Calculated properties

Compound, System, Theory, Remark, Result
amorphous HfO2 with 6.7 F atoms/nm², surface Hf atom (bonded to 5 O and F; 3.2 Å below the surface's top heavy atom; one of 2 alike), PBEsol ΔSCF on r²SCAN+rVV10 geometries, "its lab check passed, but had no case like this; one small patch, and a learned potential made the glass; the surface is metastable, as it has a lower form; its calibration, in a metal, may not carry over; less sure for a transition metal in a compound", Hf 4f7/2 XPS binding energy on the vacuum scale with single-line experimental calibration 22.16 eV
gaseous tetrakis(ethylmethylamido)hafnium (Hf(NEtMe)4), "Hf atom (bonded to 4 N), isolated molecule", HSE06 ΔSCF on r²SCAN+rVV10 geometries, "its lab check passed, but lacked some of these elements; its calibration, in a metal, may not carry over; less sure for a transition metal in a compound", Hf 4f7/2 XPS binding energy on the vacuum scale with single-line experimental calibration 20.13 eV
bare m-ZrO2(-111) surface, "Hf atom (bonded to 4 N, and to 2 O of the surface) of intact adsorbed Hf(NMe2)4, surface coverage 0.75 nm⁻²", HSE06 ΔSCF on r²SCAN+rVV10 geometries, "its lab check passed, but had no case like this; its calibration, in a metal, may not carry over; less sure for a transition metal in a compound", "Hf 4f7/2 core-level binding energy (CLBE, from the surface's pre-adsorption vacuum level, aligned to one measured peak) 20.40 eV"
"Si0.5Ge0.5(100), with OH on each dimer's Si and H on its Ge, on alternate sides of the row", "Hf atom (in Cl3Hf; bonded to 3 Cl, and to O of the surface) of the adsorbed product of the step O-H* + HfCl4 → O-HfCl3* + HCl, coverage 0.82 per nm²", PBEsol ΔSCF on r²SCAN+rVV10 geometries, "its lab check passed, but had no case like this; one random arrangement of the alloy; its calibration, in a metal, may not carry over; the product may have lower forms; less sure, as electrons probably drifted into a level that the hole pulls down; less sure for a transition metal in a compound", "Hf 4f7/2 core-level binding energy (CLBE, from the surface's pre-adsorption vacuum level, aligned to one measured peak) 21.55 eV"
(101) surface of α-cristobalite SiO2 with a single-silanol density of 4.9 nm⁻², "Hf atom (in C2H7HfO3Zn; bonded to 3 O, and to 2 O of the surface) of the adsorbed product of the step Hf-O-H* + ZnEt2 → Hf-O-ZnEt* + C2H6 (earlier: HfCl4 binds at O-H and loses Cl as HCl, then H2O replaces the grafted group's Cl with OH, releasing HCl (three times)), surface coverage 0.61 nm⁻²", r²SCAN ΔSCF on r²SCAN+rVV10 geometries, "its lab check passed, but had no case like this; its calibration, in a metal, may not carry over; the product may have lower forms; less sure for a transition metal in a compound", "Hf 4f7/2 core-level binding energy (CLBE, from the surface's pre-adsorption vacuum level, aligned to one measured peak) 22.60 eV"
bare Al(111), "Hf atom (bonded to 4 N, and to 2 Al of the surface) of intact adsorbed Hf(NMe2)4, coverage 0.91 per nm²", PBEsol ΔSCF on r²SCAN+rVV10 geometries, "its lab check passed, but had no case like this; its calibration, in a metal, may not carry over; less sure for a transition metal in a compound", Hf 4f7/2 core-level binding energy relative to E_F (calibrated against one experimental peak) 15.54 eV
bare hexagonal La2O3(0001), "Hf atom (in C6H18HfN3; bonded to 3 N, and to 2 O of the surface) of the adsorbed product of the step Hf(NMe2)4 → Hf(NMe2)3* + NMe2*, coverage 0.83 per nm²", r²SCAN ΔSCF on r²SCAN+rVV10 geometries, "its lab check passed, but had no case like this; its calibration, in a metal, may not carry over; the product may have lower forms; a little less sure, as it converged slowly; less sure for a transition metal in a compound", "Hf 4f7/2 core-level binding energy (CLBE, from the surface's pre-adsorption vacuum level, aligned to one measured peak) 19.25 eV"
"hydroxylated α-Al2O3(0001), with 15.3 bridging OH per nm²", "Hf atom (in C6H17HfN2O; bonded to O and 2 N, and to 3 O of the surface) of the adsorbed product of the step O-Hf(NEtMe)3* + H2O → O-Hf(NEtMe)2(OH)* + HNEtMe (earlier: Hf(NEtMe)4 binds at O-H and loses NEtMe as HNEtMe), coverage 0.73 per nm²", r²SCAN ΔSCF on r²SCAN+rVV10 geometries, "its lab check passed, but had no case like this; its calibration, in a metal, may not carry over; the product may have lower forms; less sure for a transition metal in a compound", "Hf 4f7/2 core-level binding energy (CLBE, from the surface's pre-adsorption vacuum level, aligned to one measured peak) 19.52 eV"
bare TiN(100), "Hf atom (in C6H18HfN3; bonded to 3 N, and to N of the surface) of the adsorbed product of the step Hf(NMe2)4 → Hf(NMe2)3* + NMe2*, coverage 0.86 per nm²", RPBE ΔSCF on r²SCAN+rVV10 geometries, "its lab check passed, but had no case like this; the program warned about the relaxation's electronic state; its calibration, in a metal, may not carry over; the product may have lower forms; less sure for a transition metal in a compound", Hf 4f7/2 core-level binding energy relative to E_F (calibrated against one experimental peak) 15.39 eV